Formula; Case; Method; Remark; Energetically favored charge state with the Fermi level at the top of the valence band of amorphous InGaZnO4 [e]; Charge state of lowest formation energy at the conduction band minimum of amorphous InGaZnO4 [e]
O vacancy with 2 added H atoms near the amorphous SiO2/amorphous InGaZnO4 interface; depth in a-SiO2 = 1.6 Å, relative to interface 1; HSE06 hybrid DFT; "one site in one model; shallow levels aren't counted; the passivant doesn't stay bonded at the defect; includes a wider rearrangement of the stack; its depth differs with its charge"; 4; 2